First-principles data

Formula & System & Theory & Remark & E_def,surf [eV] & Adsorbate deformation energy [eV] & ΔE_int of the deformed adsorbate and slab [eV] & Ec^nl contribution to E_ads [eV] \\
\hline
Ru(EtCp)2 adsorbed on GaN(0001), with NH2 on three in four of the top Ga atoms and NH3 on the rest & coverage 0.95 per nm², intact & r²SCAN+rVV10 & the slab has an unscreened polarization field & 0.00 & 0.01 & -0.74 & -0.57 \\
hexafluorobutadiene adsorbed on fluorinated bixbyite Y2O3(111), with 3.1 bridging F per nm² & coverage 0.52 per nm², intact & r²SCAN+rVV10 & at best metastable, as a reacted form is lower in r2SCAN+rVV10 & 2.07 & 5.05 & -9.40 & -0.46 \\
Ru(EtCp)2 adsorbed on fluorinated monoclinic HfO2(001), with 7.6 bridging F per nm² & coverage 0.95 per nm², intact & r²SCAN+rVV10 & one of several forms of this termination; the surface is metastable, as it has a lower form & 0.18 & 0.06 & -1.20 & -0.65 \\
octafluorocyclobutane adsorbed on Si(111), with one CH3 on each top Si atom & coverage 0.87 per nm², intact & r²SCAN+rVV10 & - & 0.00 & 0.01 & -0.31 & -0.23 \\